Computed values

Compound  Space group  Case  Method  Result
tetragonal SrScAs  #129  (100)-oriented surface, 10.6 Å thick  DFT (r2SCAN)  E_vac − E_F 3.19 eV
YNi2In  P63/mmc  -  PBEsol+DMFT  max. long-lived d moment (PM state) 0.059 μB; largest instantaneous d-shell magnetic moment 0.982 μB